Simulation summary

| compound | symmetry | case | theory | result |
|---|---|---|---|---|
| Ra$_{7}$Rh$_{2}$O$_{11}$ | I4/mmm | - | DFT-PBEsol | mass per unit volume 9.14 g/cc; total DOS at the Fermi energy 0.39 per eV per atom |
| beta1-NiZn | P4/mmm | (110) surface, no spin | DFT-r2SCAN | E$_{surf}$ 1.89 J/m² |
| ThFe$_{2}$Ni$_{3}$ | P6/mmm | - | DFT-r2SCAN | volume 14.5 Å³/atom |
| Sb$_{2}$O(SO$_{4}$)$_{2}$ | C2 | - | r2SCAN+rVV10 | mass per unit volume 3.57 g/cc; cohesive energy (E$_{coh}$) 4.24 eV atom⁻¹ |